We ran GAM on PdK2F3Br (#38) (remark: doubtful) and found that its average high-frequency dielectric constant is 2.745 and its static refractive index n(0) averaged over directions is 1.657.
When ordered CdS0.5Te0.5 (#26) is calculated with MS1, the computed lowest direct bandgap is 0.959 eV.
When the point defect W_V (13-fold site) in Pd2V3 (#139) (1/15 substitution) is calculated with DFT (r2SCAN), the average DOS within approximately ±0.4 eV of the Fermi level is 0.839 states/eV per atom.
When the point defect Pb_Mg in ordered Mg0.5Zn0.5Ag (#225) (1/8 substitution) is calculated with r2SCAN+rVV10+SOC, the average DOS within approximately ±0.4 eV of the Fermi level is 0.248 states/eV per atom.
When Ti substituting for Al in Pt3Al (I4/mcm) (1 in 8) is calculated with r2SCAN+D3(BJ)-ATM, the average DOS within approximately ±0.4 eV of the Fermi level is 0.499 states/eV per atom.
When vanadium at the Fe position in Pt3Fe (#123) (1/8 substitution) is calculated with DFT (r2SCAN) (remark: doubtful), the lattice constant a is 3.892 Å, the lattice constant c is 3.869 Å, the average of the 12 shortest interatomic distances from the doping site is 2.727 Å and the volumetric strain based on volume per atom is -0.011 %.
When GaIn5Zn2Sr2 (#38) is calculated with r2SCAN+SOC, the average DOS within approximately ±0.4 eV of the Fermi level is 0.280 states/eV per atom and the mixing energy relative to SrZnIn3 and SrZnGa3 in the I4mm structure is -0.481 meV per atom.
When La3Se2S (#164) is calculated with vdW-DF3-opt1, the average DOS within approximately ±0.4 eV of the Fermi level is 0.629 states/eV per atom.
When the point defect Sc_Nb (site 3 of 3) in Nb5Si3 (#140) (dopant: Sc, 10%) is calculated with hybrid DFT (HSE06), the average DOS within approximately ±0.4 eV of the Fermi level is 0.265 states/eV per atom.
When the point defect Sc_Al in AlCo2Si2 (#164) (1/9 substitution) is calculated with r2SCAN+rVV10, the average DOS within approximately ±0.4 eV of the Fermi level is 0.334 states/eV per atom.
When Nb3Ta4 (#12) is calculated with DFT (PBEsol), the average volume per atom is 17.6 Å³/atom.
We ran GAM on the (110) surface of CrRu5Al4 (P4/mmm) (8.4 Å film) (remark: doubtful) and found that its magnetic moment per atom is 0.19 μB/atom.
When the (110) facet of Zn2CuTa (#99) (7.9 Å thick) is calculated with HISS+SOC, the computed electronic band gap is 0.00 eV.
We ran r2SCAN-L on the neutral point defect V_Ir in Pt2IrTi (#123) (supercell of 32 atoms) and found that its average DOS within approximately ±0.4 eV of the Fermi level is 0.507 states/eV per atom.
We ran DFT (r2SCAN) on the point defect Li_Zr in ZrS (#129) (dopant: Li, 6.25%) and found that its average DOS within approximately ±0.4 eV of the Fermi level is 0.514 states/eV per atom.
We ran DFT (PBEsol) on the (110) surface of Ni2Ge3O8 (C2/m) (9.8 Å film) and found that its IP is 6.04 eV.
We ran DFT (r2SCAN) on the (100) facet of Cu4Pt5 (#139) (4.0 Å thick) and found that its surface energy is 1.91 J/m².
When the point defect Cl_O (3-fold site) in Mn5O8 (#166) (1/16 substitution) is calculated with HSE12s, the net spin magnetic moment per cell is 39 Bohr magnetons and the largest on-site spin moment is 4.367 Bohr magnetons.
We ran DFT (r2SCAN) on the point defect Au_Al in AlB2 (#191) (dopant: Au, 12.5%) and found that its lattice constant a is 3.021 Å, its lattice constant c is 3.341 Å, its average of the 12 shortest interatomic distances from the doping site is 2.489 Å and its volumetric strain based on volume per atom is 4.140 %.
We ran DFT (r2SCAN) on Zr2N2O (#139) and found that its heat of formation is -2.36 eV per atom.
When Pb substituting for As (3-fold site) in As3Se2 (R-3m) (1 in 21) is calculated with r2SCAN+rVV10, the average DOS within approximately ±0.4 eV of the Fermi level is 0.292 states/eV per atom.
We ran rVV10 on SnWS3Se (#25) and found that its average DOS within approximately ±0.4 eV of the Fermi level is 0.382 states/eV per atom.
We ran DFT (PBEsol) on the (11-20) facet of In2ZnIr (#194) (11.1 Å thick) and found that its surface energy is 1.11 J/m².
When the (110) facet of MgCa2Ba (#99) (5.8 Å thick) is calculated with r2SCAN+SOC (remark: doubtful), the average DOS within approximately ±0.2 eV of the Fermi level is 1.121 states/eV per atom.
When the (010) surface of ZrTaW2C4 (P21/m) (7.8 Å film) is calculated with DFT (PBEsol), the surface energy is 3.19 J/m².
We ran TM on the point defect Er_Hf in cubic Hf3N4 (1/12 substitution) (remark: doubtful) and found that its net spin magnetic moment per cell is 3.187 Bohr magnetons and its largest on-site spin moment is 2.906 Bohr magnetons.
We ran DFT (r2SCAN) on SnAuCu (#216) and found that its lattice constant a is 6.103 Å, its density ρ is 11.08 g/cm^3, its mean nearest-neighbour distance is 2.643 Å and its closest atom–atom distance is 2.643 Å.
When the (110) facet of TiTe (#62) (9.7 Å thick) is calculated with HISS+SOC (remark: doubtful), the computed electronic band gap is 0.44 eV.
We ran r2SCAN+SOC on the neutral point defect Vac_W (6-fold site) in W5V8 (#166) (52-atom supercell, V-rich conditions) (remark: doubtful: it includes the strain energy of another functional's geometry) and found that its energy of formation is 2.17 eV.
We ran hybrid DFT (HSE06) on Sc6PtSe5 (C2/m) (remark: doubtful: it includes the strain energy of another functional's geometry) and found that its heat of formation is -1.72 eV per atom.
When a neutral Rb interstitial in RbSiH3 (P21/m) (30-atom cell, from the pure elements) is calculated with DFT (r2SCAN), the energy of formation is 1.68 eV.
When the (001) surface of Na6MgSn2 (C2/m) (9.2 Å film) is calculated with DFT (LDA), the WF is 3.00 eV.